Computed values

Task: estimate the HSE12s result for In8Al2P8BiSb [Pm].
Answer: theoretical band gap 0.6 eV

Task: estimate the r²SCAN result for ZnPt2Ge2 [#164] (at 2 GPa).
Answer: theoretical band gap 0.0 eV

Task: estimate the HSE result for La8AsP3Sb4 [#139] (on the lattice of Y8AsP3Sb4).
Answer: theoretical band gap 0.0 eV

Q: What does LDA give for SrBi2O6 [P-31m] (+2% uniaxial strain along [11-20])?
A: The theoretical band gap is 1.1 eV.
Experimentally, unstrained SrBi2O6 (P-31m) has an optical gap of 1.93 eV (diffuse reflectance).